Calculated properties

Within PBEsol, AuCuSn8 [C222] is found to have a lattice constant a of 6.437 Å, a lattice constant b of 11.61 Å, a lattice constant c of 6.452 Å, a density of 8.337 g/cm³, a mean distance to the nearest neighbour of 2.772 Å and a shortest distance between two atoms of 2.757 Å.